DFT results

formula & space group & theory & bulk modulus [GPa] \\
\hline
Ga$_{3}$RhYGe & I4mm & r²SCAN & 96 \\
Al$_{2}$IrCa & Pnma & r²SCAN & 104 \\
YPd6Sb & P4/mmm & r²SCAN & 149 \\
NiCaSb & Pnma & r²SCAN & 77 \\
GaLiRb$_{2}$F$_{6}$ & R$\bar{3}$m & r²SCAN & 47 \\
Sn$_{4}$AuRb$_{3}$ & Pmmn & r²SCAN & 16 \\
V$_{2}$Sr$_{3}$H$_{2}$O$_{5}$ & Immm & r²SCAN & 124 \\
YAg6F12 & R-3 & r²SCAN & 61 \\
ZnGaON & P3m1 & r²SCAN & 157 \\
Bi$_{2}$Ca$_{2}$Ba & P$\bar{3}$m1 & r2SCAN+rVV10 & 30 \\
HfYP$_{2}$ & R$\bar{3}$m & r²SCAN & 119 \\
NaH$_{4}$PO$_{8}$S & P2$_{1}$ & r2SCAN+rVV10 & 30 \\